crystal; symmetry; theory; remark; result
FePtNi; No. 107; HSE06 hybrid DFT; doubtful: it relaxed to a cell whose proportions differ from the given one's by over 8%; total magnetic moment per atom 1.56 μ_B/atom
NaSbO2; C2/c; GGA-PBEsol; doubtful: it relaxed to a cell whose proportions differ from the given one's by over 8%; mean atomic volume 15.1 Å³ per atom